Computed values

- MnK3O3Se (R3c, No. 161): r²SCAN energy above hull 23 meV/atom, cohesive energy 3.82 eV/atom, density 2.83 g/cm³